compound, symmetry, system, theory, work function [eV]
V3Cu (100), "Cmmm, #65", slab thickness = 9.2 Å, HSE06, 3.7
KRh2P2 (101), "I4/mmm, #139", slab thickness = 3.7 Å, PBEsol, 4.3
EuCrO3, -, "(001) film, ~8 Å thick, outermost O replaced by S", PBEsol, 5.6
ZrGaSe (100), "P4/nmm, #129", slab thickness = 7.3 Å, v2-sregTM, 4.4
Ba3Al2Ge2 (100), "Immm, #71", slab thickness = 10.8 Å, BEEF-vdW, 3.1
Sc2HfB6 (10-10), "P6/mmm, #191", slab thickness = 4.7 Å, r2SCAN, 4.1
TiNbPdZn (110), "P4mm, #99", slab thickness = 7.9 Å, r2SCAN, 4.1
CaNi2P4 (010), "Fddd, #70", slab thickness = 9.2 Å, optPBE-vdW, 4.2